Simulation summary

* diniobium carbide (Pnma), neutral Nb monovacancy (V_Nb) (site 1 of 2), 24-atom supercell: DFT (PBEsol) average outward relaxation of the first-neighbor shell around the defect 0.010 angstrom, maximum host-atom displacement 0.077 angstrom
* nickel monosilicide, thin film exposing the (100) face, roughly 10 angstroms thick: revPBE electron work function 4.73 eV
* Co1 Ni2 Si6 (P3̄m1), neutral Si-on-Ni antisite defect (Si_Ni), 36-atom cell, μi = μi(pure element): DFT (r2SCAN) (remark: doubtful: it includes the strain energy of another functional's geometry) E_form 3.63 eV
* rock-salt lanthanum antimonide, neutral Sb monovacancy (V_Sb), 32-atom supercell: DFT (LDA) electronic density of states near the Fermi level (within about 0.4 eV) 0.322 states/eV per atom